The Pt–H complex (Pt_{Si}–Hᵢ) in Si-I (charge 0, Cs symmetry, local vibrational mode: the highest of 3, mainly a stretch of Pt-H) was studied in r2SCAN meta-GGA, where its harmonic frequency equals 1990 cm^-1, its vibrational wavenumber in the harmonic approximation using a cell with 64 sites and a single k point equals 1988 cm^-1 and its harmonic wavenumber with deuterium substituted for the hydrogen atom of the defect equals 1411 cm^-1.